First-principles data

crystal & space group & system & functional & remark & result \\
\hline
a-Al2O3 (7.2 OH/nm²) & - & H2 adsorbed on a full inhibitor layer of ethanethiol (bound by EtSH + OH* → C2H5S* + H2O; 4.5 per nm²), cell footprint 1.11 nm² & transition-state theory on HSE06-D3(BJ)//r2SCAN+rVV10 & r2SCAN+rVV10 missed its lab check on layers' densities and losses; one patch of a glass that a learned potential made; the slab has a lower form & lg(k_des/s⁻¹), molecular desorption, T = 250 °C 13.0; lg(k_des/s⁻¹), molecular desorption, T = 350 °C 13.0; lg(k_des/s⁻¹), molecular desorption, T = 450 °C 12.9 \\
nitrogen substituting for oxygen in amorphous InGaZnO4 with a low density of 5.53 g/cm³ & - & O site with original O–In bond lengths of 2.13, 2.16, 2.22 and 2.34 Å, E_F at the CBM, referenced to ½N2 and ½O2 & HSE06 & a learned potential made the glass; not checked against measurements, and a related check on crystals missed; one site in one model & energy of formation for charge state +1 5.63 eV; energy of formation for charge state -1 3.76 eV \\
gas-phase dissociative electron attachment e⁻ + AcOtBu → tBu + OAc⁻ & - & parent molecule: tert-butyl acetate & PBE0-D3(BJ)//ωB97X-D3(BJ) & not checked against measurements & thermodynamic threshold (T = 0 K) 0.42 eV \\
H2O/2OH defect from one additional water molecule in amorphous In-Ga-Zn-O (cation composition 4:1:1) & - & at a site beside a void where it rests at charge 0 as two hydroxyls, with O bonded to Ga at 1.86 Å, In at 2.19 Å, and O bonded to Zn at 2.10 Å, In at 2.25 Å, In at 2.27 Å, Fermi level at the conduction band minimum, against water vapour & HISS & a learned potential made the glass; not checked against measurements, and a related check on crystals missed; without dispersion; one site in one model & energy of formation for charge state 0 -0.96 eV \\
low-cristobalite SiO2 (101) facet carrying trimethylsilyloxy groups at 2.4/nm² and OH at 2.4/nm² & - & surface C atom (bonded to 3 H, and to F of the adsorbate; 0.9 Å below the adsorbate-free surface's top heavy atom) beside reacted XeF2 (split into Xe (with no bond to the surface), F (on Si) and CH3F (with CH3 from the slab, with no bond to the surface)), adsorbate coverage of 0.61 per nm² & PBEsol ΔSCF on r2SCAN+rVV10 geometries & its lab check passed, but had no case like this; one of several forms of this termination; other products may be lower & C 1s XPS peak position on a binding-energy scale zeroed at the adsorbate-free surface's vacuum level and calibrated with one measured line 291.96 eV \\
isolated system of one neutral carbon atom and one neutral indium atom & - & lowest state identified, spin-unrestricted SCF & scalar-relativistic r2SCAN & - & N↑ − N↓ at 1.6 Å separation 1; N↑ − N↓ at 1.8 Å separation 3; N↑ − N↓ at 2 Å separation 3 \\
zinc-blende GaP & F-43m & C on P's site, charge -1, no free-carrier scattering, 1e20 defects/cm³ & PBEsol (partly with r2SCAN force constants) + T-matrix and Boltzmann transport & the same calculation in r2SCAN missed its lab check on dopants that give free carriers; the defect's scattering is probably a little low & lattice thermal conductivity at room temperature with a boundary scattering length of 20 nm 6.93 W/mK; lattice thermal conductivity at room temperature with a boundary scattering length of 100 nm 16.8 W/mK; lattice thermal conductivity at room temperature with a boundary scattering length of 1000 nm 40.4 W/mK \\
tantalum carbide & Fm-3m & Ti diffusion by exchange with a vacancy, substituting for Ta, as a complex with a vacant Ta site & RPBE on r2SCAN geometries & not checked against measurements; activation energies built on it missed their lab check & 3D migration barrier 5.21 eV; maximum saddle-point energy of the dopant-moving jumps, with the lowest dopant–vacancy pair as zero 4.37 eV \\
homogeneous gas reaction MoO2I2 + SiCl2 → MoO2(SiCl2I)I (bond insertion) & - & - & ωB97X-D3(BJ) & - & TS entropy at 298 K and 1 bar relative to separated reactants (singlet pathway, step 2 of 2) -187.7 J/(mol K); zero-point energy contribution to the transition-state enthalpy relative to the separated reactants (singlet pathway, step 2 of 2) 4.5 kJ/mol \\
diamond cubic Si & Fd-3m & Pt on Si's site next to interstitial O, charge 0, Cs symmetry, local vibrational mode: the 2nd highest of 2, mostly of atoms other than the defect's O & PBEsol at r2SCAN's lattice & - & harmonic vibrational frequency (64-site supercell, single k-point) 571 1/cm \\
nickel monoaluminide & Pm-3m & self-supporting film (orientation (100), thickness 0.72 nm), thickness 5 atomic layers, two Al-terminated surfaces, plus an ordered top-side Cl adlayer, areal density 6.1 at./nm², T = 300 K, I ∥ [011] & RPBE on rescaled r2SCAN geometries & not checked against measurements & ballistic-limit G/W 7.94 G₀/nm; ballistic conductance per unit area 0.844 ×10¹⁵ S/m²; (G_bal/A)/(G_bal/A)_bulk 0.846; conductivity relative to bulk at the same constant relaxation time 0.837 \\
amorphous indium gallium zinc oxide with an atomic ratio of In:Ga:Zn = 2:1:3 & - & O vacancy (charge +1; the missing O was bonded to 1 Ga and 2 Zn; nearest metals Ga at 1.7 Å, Zn at 2.0 Å, Zn at 2.1 Å, Zn at 3.0 Å and Ga at 3.5 Å) & LAK on r2SCAN geometries & not checked against measurements; a learned potential made the glass; this form is never the stable one in HSE06 & rms width of the whole ESR spectrum from In, Ga and H hyperfine coupling 84.0 mT; second-moment width √M_2 of the full In, Ga and H ESR hyperfine envelope omitting the nucleus with the largest share of M_2 10.0 mT; effective fraction of the ~160-atom cell over which the spin is delocalised (participation ratio) 0.041 \\
gas-phase reaction AlH(CH3)F → AlF + CH4 & - & - & optB88-vdW//PBE0-D3(BJ) & not checked against measurements & ΔH_r(T = 298 K) 43.0 kJ/mol \\
beta-silicon carbide & - & Al substituting for C (Al_C), q = +3, spin moment 2 μB, Al relaxed off-site into an interstitial-vacancy-like configuration, without phonon-carrier scattering & PBEsol (partly with r2SCAN force constants) + T-matrix and Boltzmann transport & the same calculation in r2SCAN missed its lab check on dopants that give free carriers; the defect's scattering is probably a little low; leaves out scattering by the defect's spin or reorientation; may not be converged in the phonon mesh; rough, as it's largely extrapolated to long waves; from a small supercell, whose images affect the defect strongly & lattice thermal conductivity at room temperature for a defect concentration of 1 × 10²¹ cm⁻³ 53.1 W/mK \\
gas-phase reaction ZnEt2 → ZnHEt + C2H4 & - & - & r2SCAN-D4//PBE0-D3(BJ) & not checked against measurements & one-step activation enthalpy at 298 K 169.8 kJ/mol \\
Bi2Te3-type indium(III) telluride & - & cell and coordinates from the r²SCAN meta-GGA & HSE06 + Boltzmann transport with a constant mean free path & the same calculation in r2SCAN missed its lab check; without dispersion, so weakly bound layers or chains may lie too far apart; so anisotropic that a polycrystal's value can lie far from the mean & low-field Hall coefficient R_0 for H ∥ a at T = 295 K -0.524 ×10⁻¹⁰ m³/C; R_H (ordinary, B → 0, B ∥ c, T = 295 K, negative if electron-like) -23.0 ×10⁻¹⁰ m³/C; 295 K ordinary Hall coeff. (low field, avg. over directions, − for electrons, + for holes) -8.01 ×10⁻¹⁰ m³/C \\
(001)-cut slab of alpha-PbO2-type SnO2 (Pbcn) with 6 cationic layers and vacuum on both sides & - & orientation given in the axes of a 4.7 × 5.7 × 5.2 Å cell, both faces clean & r2SCAN+rVV10 & not checked against measurements & distance between cation planes 1 and 2, counting inward from the surface (average of top and bottom faces) 2.607 angstrom; distance between cation planes 2 and 3, counting inward from the surface (average of top and bottom faces) 2.630 angstrom; distance between cation planes 3 and 4, counting inward from the surface (average of top and bottom faces) 2.613 angstrom \\
reactant complex of the gas-phase insertion MoH2Cp2 + SiCl2 → MoH(SiHCl2)Cp2 & - & total electron spin 0 & ωB97X-D3(BJ) & - & interatomic distance R(Mo-H) for the bond cleaved during the reaction 1.71 angstrom; bond order (Mayer) of the Mo–H bond broken on going from reactants to products 0.60; molybdenum–silicon distance for the bond that the reaction forms 3.06 angstrom; bond order (Mayer) of the Mo–Si bond formed on going from reactants to products 0.40; silicon–hydrogen distance for the bond that the reaction forms 1.83 angstrom; bond order (Mayer) of the Si–H bond formed on going from reactants to products 0.28 \\
dissociative electron attachment to gas-phase GeO(OH)2 yielding Ge(OH)2⁻ + O & - & - & CCSD(T)//ωB97X-D3(BJ) & not checked against measurements & thermodynamic threshold (T = 0 K) 3.53 eV \\
HfBi2 & Pnnm & at the r2SCAN equilibrium geometry, lattice constants ordered c < a < b & HSE06 & without dispersion, so weakly bound layers or chains may lie too far apart & areal ballistic conductance for transport normal to the (111) plane 0.104 ×10¹⁵ S/m² \\
*CNH → *CN + *H over Mo(110) & - & - & optB88-vdW//rev-vdW-DF2 & not checked against measurements & surface reaction energy ΔE, each adsorbate in its own cell -0.74 eV \\
Ru(CH3CH) adsorbed on Ru(0001) & - & - & rev-vdW-DF2 & - & shortest Ru_ads–Ru_surf distance 2.37 angstrom; nearest-neighbour C_ads–Ru_surf distance 2.09 angstrom; intramolecular Ru–C bond length of the adsorbed species 2.01 angstrom; longest carbon-hydrogen bond length in the adsorbate 1.11 angstrom; d_C–C of the adsorbed species 1.51 angstrom \\
O-deficient, Y-doped monoclinic Hf0.5Zr0.5O2 (P21/c), 18.8% of cation sites holding Y and 4.69% of O sites empty for charge neutrality & - & fully relaxed, single Hf13Zr13Y6O61 SQS & r2SCAN+rVV10 & - & β angle 98.5 deg; V/N_cation 35.64 Å3 \\
SiHCl3(ads) → SiHCl2(ads) + Cl(ads) on Si-terminated IrSi(011) (axes b < a < c) & - & - & optB88-vdW//rev-vdW-DF2 & the same calculation in rev-vdW-DF2 missed its lab check; the path may rise further; only an estimate, as no saddle converged & energy barrier for the surface reaction from the adsorbed initial state 0.15 eV; transition-state energy relative to the gas-phase reactant -0.39 eV \\
anatase TiO2 with 3 Ge for Ti in 8 formula units & - & one quasi-random cell, stress-free, space group P2, the ideal anatase cell's axes a ≤ b, single domain at 0 K and fixed strain & r2SCAN+rVV10 with PBEsol's Born charges and ε∞ & this method missed its lab check & lowest principal value of the static dielectric constant κ 18.7; second-largest principal static dielectric constant 24.8; ε_static (largest eigenvalue) 29.6 \\
Sr4Ti3O10 in the Ruddlesden-Popper structure & - & (001) film at -3% biaxial strain, space group Cmce & r2SCAN+rVV10 & not checked against measurements; the Ruddlesden-Popper cell can't hold tilts that may lower it & average Sr–ligand bond length 2.651 angstrom; minimum bond length around Sr 2.511 angstrom; Sr-site ECoN 9.7; maximum atomic displacement of Sr relative to its ideal position 0.06 angstrom; average Ti–ligand bond length 1.930 angstrom; minimum bond length around Ti 1.901 angstrom \\
an O vacancy holding one H in amorphous In-Zn oxide (In:Zn = 1:2) & - & Fermi level at the conduction band minimum, against ½O2 and ½H2 & HISS & a learned potential made the glass; not checked against measurements; some of its traps are shallow in r2SCAN, and may ionise in a larger cell & standard deviation of the formation energy over sites, charge state -1 0.55 eV \\
clean Cu(111) surface versus an a-Ta2O5 surface with 4.7 OH groups per nm² & - & initial uptake of bis(cyclopentadienyl)dimethylhafnium with no inhibitor, precursor pressure at the surface 10 Pa & transition-state theory on r2SCAN+rVV10 (no better than guessing on published processes) & this method missed its lab check on sticking probabilities; first steps on ideal surfaces, not a film's selectivity; one patch of a glass that a learned potential made; the limits are for a further step that takes 1 s or no time; the slab has a lower form; this approach missed its lab check on selectivity; uptake on Cu(111) may be too high; uptake on Ta2O5 may be too high & lower estimate of log10 of the relative uptake rate, Cu(111) vs. Ta2O5, at T = 150 °C -7.4; lower estimate of log10 of the relative uptake rate, Cu(111) vs. Ta2O5, at T = 250 °C -8.4; lower estimate of log10 of the relative uptake rate, Cu(111) vs. Ta2O5, at T = 350 °C -7.9; upper estimate of log10 of the uptake rate on Cu(111) relative to Ta2O5 at 150 °C -2.7; upper estimate of log10 of the uptake rate on Cu(111) relative to Ta2O5 at 250 °C -3.3; upper estimate of log10 of the uptake rate on Cu(111) relative to Ta2O5 at 350 °C -3.6 \\
gas-phase dissociative electron attachment e⁻ + EtPO3H2 → CH3CH2P(O)OH⁻ + OH & - & parent molecule: ethylphosphonic acid & B2GP-PLYP-D3(BJ)//ωB97X-D3(BJ) & not checked against measurements & thermodynamic threshold (T = 0 K) 3.28 eV \\
the gas-phase reaction Pd(dmamp)2 → Pd(dmamp) + dmamp & - & dmamp: 1-dimethylamino-2-methyl-2-propoxo & a collision-limit estimate on ωB97M-V//PBE0-D3(BJ) & not checked against measurements & maximum possible log10 k∞ at 200 °C, k∞ in s⁻¹ -20.9; maximum possible log10 k∞ at 300 °C, k∞ in s⁻¹ -13.2; maximum possible log10 k∞ at 400 °C, k∞ in s⁻¹ -7.8 \\
hafnium diboride & P6/mmm & Ru diffusion by exchange with a vacancy, Hf-site species + V_Hf pair, chemical-potential range cut off by elemental precipitation or spontaneous vacancies, stability against other compounds not imposed & optB86b-vdW on r2SCAN geometries & the same calculation in r2SCAN missed its lab check; may not be converged with the cell's size; a lower path may be missing; diffusion in real samples may be far faster & Hf-rich activation energy for diffusion via equilibrium vacancies 9.57 eV; B-rich activation energy for diffusion via equilibrium vacancies 6.44 eV \\
polar orthorhombic (Pca21) HfO2 with Sc on 3.12% of the cation sites and Nb on 3.12% of the cation sites & - & stress-free, one quasi-random Hf30ScNbO64 cell, uniform polarization reversal with the polar and spacer layers swapping roles & r2SCAN+rVV10 & another path to the same state is lower & transition-state volume per cation 35.10 Å3; calculated electronic band gap (at the transition state) 4.1 eV \\